trigonal AsHHgSi (space group P3m1, no. 156) by r2SCAN+rVV10 → calculated band-gap energy 1.7 eV
rhombohedral sodium calcium uranium nitride (Na<sub>4</sub>CaU<sub>3</sub>N<sub>8</sub>) (space group R-3m, no. 166) by HSE06 → calculated band-gap energy 2.5 eV
tetragonal lanthanum gold silicide (LaAuSi) (space group I-4m2, no. 119) by HSE06 → calculated band-gap energy 0.0 eV
monoclinic C<sub>10</sub>H<sub>12</sub>CuN<sub>4</sub>O<sub>4</sub> (space group P2<sub>1</sub>/c, no. 14) by HSE06 → calculated band-gap energy 4.2 eV